[HSE06] NiY₂Ge, (010) slab, about 8 Å thick (on the ordered crystal's own axes), with Fe for the outermost Ni: maximum site-projected spin moment = 2.790 μB
[PBEsol] ZnMgCdO₃ (space group Cmc2₁): formation energy per atom = -1.7 eV/atom
[BEEF-vdW] AlCoIr₂, (112̄0) slab, about 8 Å thick: density of states within about 0.2 eV of the Fermi energy = 1.151 states/eV per atom, spin polarisation near the Fermi level = -19.41 %, maximum site-projected spin moment = 1.473 μB
[PBEsol] AlAgAu₁₄ (space group P4/mmm): density of states within about 0.4 eV of the Fermi energy = 0.301 states/eV per atom